{"formula": "HfF4 (100) surface", "case": "reaction Hf(OCH3)4* → Hf vacancy + Hf(OCH3)4(g) at a top Hf atom (originally bonded to 6 F), 1.52 nm^2 surface supercell", "xc": "r2SCAN+rVV10", "remark": "not checked against measurements; a state may be metastable", "energy change on desorption of the etch product [eV]": 4.32}
{"formula": "Ti solute at the fcc Rh Σ5 (001) twist boundary", "case": "substitutional (Rh replaced), solute loading 2.77 atoms per nm²", "xc": "DFT (r2SCAN)", "remark": "the solute changed the boundary's structure", "nearest-neighbor Ti-Rh distance (shortest) [Å]": 2.60, "Bader charge qB of the Ti impurity [e]": 1.57, "Δδn (normal expansion, relative to clean GB) [Å]": 0.01}
{"formula": "Ru occupying Al sites at the coincidence-lattice interface of RuAl(110) against Ta-terminated TaN(0001) (WC structure)", "case": "interface area per antisite atom 1.51 nm², commensurate at 6:10 surface cells, 24.7° twist, TaN strains 1.6% / -0.5%", "xc": "DFT (PBEsol)", "remark": "not checked against measurements; an idealized interface, with no sites tried inside the TaN", "impurity segregation energy at the most favourable site with respect to a substitutional lattice site in bulk RuAl (negative = exothermic) [eV]": -1.07}
{"formula": "(101)-oriented α-cristobalite SiO2 with a single-silanol surface concentration of 4.9 × 10¹⁴ cm⁻²", "case": "C atom (in a molecule with no bond to the surface; bonded to 3 C and Hf; one of 2 alike) of intact adsorbed Hf(MeCp)2Me(OMe), surface coverage 0.61 nm⁻²", "xc": "r2SCAN ΔSCF on r2SCAN+rVV10 geometries", "remark": "its lab check passed, but had no case like this", "C 1s XPS peak position on a binding-energy scale zeroed at the adsorbate-free surface's vacuum level and calibrated with one measured line [eV]": 290.13}
{"formula": "aqueous Si(OSiH3)2(SiH3)-OSiH3", "case": "before any attack on the bond shown by the dash", "xc": "ωB97M-V/SMD//B3LYP-D4", "Wiberg bond order between the central Si and the leaving O": 0.73, "intrinsic atomic orbital (IAO) charge on the Si center [e]": 1.52, "IAO charge on the leaving O [e]": -1.01, "energy of the highest occupied molecular orbital [eV]": -10.285, "E(LUMO) (may correspond to a diffuse state) [eV]": 0.799}
{"formula": "reaction Ru(acac)2(CO)2* + H* → Ru(acac)(CO)2* + Hacac* on Ru(0001) precovered with 5.0 H per nm²", "case": "1.59 nm² cell, Hacac: acetylacetone (enol), acac: acetylacetonate", "xc": "r2SCAN+rVV10//rev-vdW-DF2", "remark": "the same calculation in rev-vdW-DF2 missed its lab check on clean surfaces' barriers; the search may have missed a lower arrangement of the layer; only an estimate, as no saddle converged", "Ea relative to separately adsorbed reactants [eV]": 1.57}
{"formula": "gas-phase reaction Rh(EtCp)(cod) → Rh(cod) + EtCp", "case": "cod: 1,5-cyclooctadiene", "xc": "a collision-limit estimate on r2SCAN-D4//PBE0-D3(BJ)", "remark": "not checked against measurements", "upper bound on log10(k∞/s⁻¹) at 200 °C": -20.3, "upper bound on log10(k∞/s⁻¹) at 300 °C": -13.0, "upper bound on log10(k∞/s⁻¹) at 400 °C": -7.9}
{"formula": "amorphous In-Ga-Zn-O (In:Ga:Zn = 2:1:2)", "case": "O atom (bonded to 2 In and 2 Zn; 3.20 Å from the defect) at an O vacancy (charge +2; the missing O was bonded to 2 Ga and 1 Zn; nearest metals Zn at 2.1 Å, Ga at 2.3 Å, Ga at 2.8 Å, Zn at 3.1 Å and In at 3.1 Å)", "xc": "DFT (r2SCAN)", "remark": "such values missed their lab check; a learned potential made the glass", "¹⁷O C_Q [MHz]": -3.14, "ηQ": 0.28}
{"formula": "alpha-titanium aluminum carbide 312", "case": "(10-10) single crystal, transport along [-12-10], fully diffuse surface scattering (p = 0)", "xc": "r2SCAN + a Boltzmann size-effect model", "remark": "not checked against measurements; its bulk resistivity comes from a calculation that missed its lab check", "295 K resistivity of a square nanowire, 5 nm × 5 nm cross-section [micro-ohm cm]": 36.2, "295 K resistivity of a square nanowire, 10 nm × 10 nm cross-section [micro-ohm cm]": 24.0, "295 K resistivity of a square nanowire, 20 nm × 20 nm cross-section [micro-ohm cm]": 17.8}
{"formula": "InGaZnO4 (amorphous)", "case": "Zn atom (with a share of the trapped electrons; neighbours O at 1.96, 2.02 and 2.05 Å; nearest metal Ga at 2.34 Å; 2.4 Å from the defect) at interstitial H (charge -1; as a hydroxyl; nearest metals Zn at 2.4 Å, Zn at 2.5 Å, Zn at 2.6 Å, In at 2.6 Å and Ga at 2.8 Å)", "xc": "LAK ΔSCF on r2SCAN geometries", "remark": "not checked against measurements; a learned potential made the glass; it may ionize in a larger cell; metals trap two of the electrons, and in HSE06 such forms are almost never as stable as charge +1; without the cell's charged background, about 0.2 eV higher per unit of positive charge", "Zn 2p BE shift vs. mean Zn BE of the defect-free film [eV]": -0.43}
{"formula": "Mg–Ar pair (neutral atoms, isolated)", "case": "state: lowest found, energy reference: free atoms", "xc": "scalar-relativistic MP2", "remark": "not checked against measurements", "interatomic potential energy U(r) at r = 2.6 Å [eV]": 0.520, "interatomic potential energy U(r) at r = 2.8 Å [eV]": 0.328, "interatomic potential energy U(r) at r = 3 Å [eV]": 0.199, "interatomic potential energy U(r) at r = 3.25 Å [eV]": 0.099, "interatomic potential energy U(r) at r = 3.5 Å [eV]": 0.042, "interatomic potential energy U(r) at r = 3.75 Å [eV]": 0.012}
{"formula": "cobalt monosilicide (CoSi)", "sg": "P2_13", "case": "off-center O_Si", "xc": "DFT (r2SCAN)", "remark": "not checked against measurements; it's magnetic in only some functionals", "formation energy above that of the most favorable O site, at the Co-rich extreme where the formation energy of a native defect falls to zero [eV]": 0.00, "formation energy above that of the most favorable O site, at the Si-rich extreme where the formation energy of a native defect falls to zero [eV]": 2.55, "ΔEf relative to the most stable O site (midpoint chemical potentials) [eV]": 0.87}
{"formula": "cubic ceria", "case": "Ti_{i} defect", "xc": "r2SCAN with HSE06 band edges", "remark": "a lower state may be missing; such peaks were too low in GaN", "emission peak energy for radiative hole capture in charge state +2 [eV]": 1.40}
{"formula": "monoclinic hafnium oxide", "sg": "P2_1/c", "case": "N_{i}–H_{i} center, charge +1, spin 1/2, about C1 symmetry, nucleus: Hf with 7 O at 2.05 to 2.33 Å and 1 N at 2.18 Å, 2.18 Å from the atom with the most spin", "xc": "hybrid DFT (HSE06)", "remark": "this charge is never the stable one; the isotropic part lacks core polarization", "smallest-magnitude principal value of the ¹⁷⁷Hf hyperfine tensor [MHz]": -11.7, "intermediate-magnitude principal value of the ¹⁷⁷Hf hyperfine tensor [MHz]": -12.7, "¹⁷⁷Hf HFC principal value Aii (greatest in magnitude) [MHz]": -12.9}
{"formula": "bare Mo(110)", "case": "C atom (in C8H10O2Ru; bonded to 3 C and Ru; one of 2 alike) of reacted tricarbonyl(2,3-dimethylbutadiene)ruthenium (split into C8H10O2Ru (on Mo) and CO (on Mo)), coverage 0.89 per nm²", "xc": "r2SCAN on r2SCAN+rVV10 geometries", "remark": "other products may be lower", "Bader charge on C in the ground state [e]": -0.07, "highest minus lowest initial-state C 1s core-level shift (CLS) among like atoms [eV]": 0.12}
{"formula": "amorphous In-Ga-O with In:Ga = 3:1", "case": "In atom (bonded to 5 O; 3.75 Å from the defect) at an O vacancy holding one H (charge +1; as H on metal; the missing O was bonded to 2 In and 1 Ga; nearest metals Ga at 1.8 Å, In at 2.6 Å, In at 2.6 Å, Ga at 2.9 Å and In at 3.6 Å)", "xc": "DFT (r2SCAN)", "remark": "not checked against measurements; a learned potential made the glass; without the cell's charged background, about 0.2 eV higher per unit of positive charge; with the core hole its sign may differ", "initial-state contribution to the In 1s binding energy shift from the average over In atoms in the defect-free film [eV]": -0.13, "initial-state ΔBE(In 1s) vs. the same atom without the defect [eV]": -0.11}
{"formula": "the gas-phase ligand exchange Ni(tmeda)Cl2 + AlH(CH3)2 → NiH(tmeda)Cl + Al(CH3)2Cl", "case": "tmeda: tetramethylethylenediamine", "xc": "r2SCAN-D4//ωB97X-D3(BJ)", "remark": "not checked against measurements; a ground state's spin is unsure", "enthalpy of reaction at 298 K [kJ/mol]": -8.9}
{"formula": "Si(OH)3-CH2OH dissolved in water", "case": "bond at the dash intact, prior to any attack", "xc": "B3LYP-D4/C-PCM", "Si-C bond distance (bond to the leaving group) [Å]": 1.866}
{"formula": "the gas-phase dissociation InMe2I → InMe2 + I", "xc": "B2GP-PLYP-D3(BJ)//ωB97X-D3(BJ)", "remark": "not checked against measurements", "0 K bond dissociation energy [eV]": 3.23}
{"formula": "Ti", "sg": "P63/mmc", "case": "Sn on Ti's site at the I2 stacking fault on (0001)", "xc": "RPBE on r2SCAN geometries", "remark": "not checked against measurements", "ΔE_seg (site adjacent to the fault plane, nearest position, negative = segregation favored) [eV]": -0.377}
{"formula": "amorphous In-Ga oxide (In:Ga = 1:5)", "case": "O atom (neighbours Ga at 1.81 Å (which has 4 O), Ga at 1.85 Å (4 O), Ga at 1.97 Å (5 O)), defect-free, quenched sample 1", "xc": "LAK ΔSCF on r2SCAN geometries", "remark": "not checked against measurements; a learned potential made the glass", "O 1s BE shift vs. mean O BE of the defect-free film [eV]": 0.32}
{"formula": "substitutional Si on the Al site at the 180° domain wall lying in the (10-10) plane of wurtzite AlN", "case": "inversion boundary IDB* with zigzag structure, defect with q = +1, periodic wall area 93 Å² per defect", "xc": "r2SCAN on r2SCAN+rVV10 geometries", "remark": "not checked against measurements; uncorrected for its images' field, which can attract the wall", "Eb to the domain wall (positive if attractive) [eV]": 0.094, "absolute energy difference between the two domains [eV]": 0.000}
{"formula": "bilayer MoS2 (0° twist, halfway between AbA BcB and AbA CaC)", "case": "strain: +4% biaxial, stacking order: bottom → top, anions: uppercase", "xc": "DFT (LDA)", "remark": "not checked against measurements", "ΔE relative to AbA BcB stacking [meV per unit cell]": 22.86, "van der Waals gap (distance between facing atomic planes) [Å]": 2.962}
{"formula": "AlMeCl2 adsorbed on hydroxylated anatase TiO2(001), with 4.7 terminal OH per nm²", "case": "associative (non-dissociative) adsorption at 0.78 nm⁻²", "xc": "HSE06-D3//r2SCAN+rVV10", "remark": "not checked against measurements; the real surface's reconstruction is left out; counts from the monomer, though the vapour can be largely dimers", "adsorption energy (negative if bound) [eV]": -2.05}
{"formula": "W(110) (clean surface)", "case": "ordered monolayer of the phosphonic acid C6H7O3P (R-PO(OH)2 → RPO3* + H2, R = phenyl), coverage 3.54 molecules nm⁻², 1 per surface cell", "xc": "optB88-vdW on rev-vdW-DF2 geometries", "remark": "this kind of calculation missed its lab check; such changes were mostly too negative; noisy by about 0.05 eV", "coating-induced work function change [eV]": -1.77}
{"formula": "Zn-Ti co-doped wurtzite GaN with 8.33% Zn and 8.33% Ti on the cation sites", "case": "(0001) film, εxx = εyy = -2%, single SQS cell (Ga40Zn4Ti4N48)", "xc": "r2SCAN+rVV10", "mean Z*⊥(N), perpendicular to c [e]": -2.66, "Z*33(N), mean, with axis 3 along c [e]": -2.85}
{"formula": "Me-amd loss from adsorbed Al(Me-amd)(C2H5)2, giving Al(C2H5)2* + Me-amd*, on Al/Ni-terminated NiAl(110)", "case": "Me-amd: N,N'-dimethylacetamidinate", "xc": "optB88-vdW//rev-vdW-DF2", "remark": "the same calculation in rev-vdW-DF2 missed its lab check", "Ea from the adsorbed reactant [eV]": 0.40, "transition-state energy relative to the gas-phase reactant [eV]": -1.16}
{"formula": "aqueous [SnCl3(H2O)3]⁺ ion", "case": "singlet state, distorted octahedral geometry", "xc": "B3LYP-D4/C-PCM with no outer waters", "largest harmonic vibrational wave number ν̃ [cm-1]": 3760}
{"formula": "gaseous RuH3⁺", "case": "triplet, rearranged, cation of: ruthenium trihydride", "xc": "PBE0-D3(BJ)//ωB97X-D3(BJ)", "remark": "the singlet is spin-contaminated, so the true gap is probably about twice this", "singlet–triplet splitting ΔEST (singlet minus triplet, no ZPE) [eV]": 0.30}
{"formula": "bare TiN(100)", "case": "H2 adsorbed on a full inhibitor layer of aniline (bound by aniline → C6H6N* + ½ H2; 4.5 per nm²), 1.78 nm² cell", "xc": "r2SCAN+rVV10", "shortest distance from the molecule's H to the surface's Ti [Å]": 2.20, "net Bader charge of the adsorbed molecule [e]": -0.01}
{"formula": "β-silicon nitride", "sg": "P6_3/m", "case": "Ge_{N} defect, 3-fold Si-coordinated N site, mean distance 1.73 Å, total magnetic moment 1 μB for q = 0 and 0 μB for q = -1, metastable configuration for q = -1", "xc": "HISS", "remark": "one charge is never the lowest (negative U); such barriers missed their lab check, and real ones can be far lower", "classical e⁻ capture barrier (CCD curve crossing, q_initial = 0) [eV]": 0.38, "activation barrier for capture of an electron at charge 0, Marcus model [eV]": 0.38}
{"formula": "molybdenum mononitride (MoN)", "sg": "Pnma", "case": "diffusion of interstitial hydrogen, over-barrier hopping only, along [010], where transport is fastest, 1 bar H2 atmosphere, treated as an ideal dilute solution without compound formation", "xc": "r2SCAN + harmonic transition-state theory", "remark": "not checked against measurements; the defect's cell may have distorted, which slightly raises its energy", "log10 permeability in atoms/(m·s) at 100 °C": -15.1, "log10 permeability in atoms/(m·s) at 400 °C": 0.3, "log10 permeability in atoms/(m·s) at 800 °C": 7.4}